First-principles data

With r²SCAN, we obtain for the (0 0 1) surface of rutile NbO2 (#136) (terminated by NbO2 over NbO2) a work function of 3.30 eV.
With r²SCAN, we obtain for the (0001) surface of BaLaPt2Zn2 (#164) (terminated by Ba over Zn) a work function of 2.54 eV.
Calculations on the (0001) surface of hexagonal Ni3N (terminated by N over 3 Ni) with r²SCAN yield a work function of 5.57 eV.
With r²SCAN, we obtain for the (2 0 -1) surface of La4Co2Sn5 (#12) (terminated by a half layer of Sn over La) a work function of 2.65 eV.